DFT results

We ran DFT-PBEsol on a slab cut parallel to the (111) plane of Ni$_6$Zn$_2$N (about 12 Å thick (on the ordered crystal's own axes)) and found that its electronic density of states near the Fermi level (within about 0.2 eV) is 0.469 states/eV per atom.